First-principles data

r²SCAN+SOC predicts that intermetallic MnRh$_{2}$Cd$_{4}$ (space group P4/mmm) has a D(E) averaged from about 0.4 eV below to about 0.4 eV above E$_{F}$ of 0.467 states/eV per atom, a maximum spin magnetic moment on a single atom of 4.118 Bohr magnetons and a maximum on-site orbital magnetic moment (absolute value) of 0.010 Bohr magnetons.